{"formula": "gas-phase ligand exchange Ru(acac)2(CO)2 + AlCl3 → Ru(acac)Cl(CO)2 + Al(acac)Cl2", "case": "acac: acetylacetonate", "xc": "ωB97X-D3(BJ)", "d(Ru–Cl) of the new bond in the first product [Å]": 2.31, "Mayer bond order (MBO) of the newly formed Ru–Cl bond in the first product": 1.01, "Hirshfeld charge of Ru in the first product [e]": 0.46, "new Al–O bond length in the second product [Å]": 1.80, "BO_Mayer(Al–O) of the new bond in product 2": 1.56, "Al Hirshfeld charge (product 2) [e]": 0.47}
{"formula": "bimolecular gas-phase exchange RuHCl(CO)3 + AlH3 → RuH2(CO)3 + AlH2Cl", "xc": "ωB97X-D3(BJ)", "R_Ru–Cl (reacting bond in reactant 1) [Å]": 2.33, "Ru-Cl Mayer BO (reacting bond, reactant 1)": 0.82, "Ru partial charge in the first reactant (Hirshfeld scheme) [e]": 0.27, "r(Al-H) for the reacting bond of reactant 2 [Å]": 1.59, "Mayer bond order (MBO) of the reactive Al–H bond in the second reactant": 0.95, "Hirshfeld partial charge on the Al atom of the second reactant [e]": 0.49}